Calculated properties

Sr2Pd2Sb in C2/c, (111) surface; r2SCAN+rVV10; WF: 2.5 eV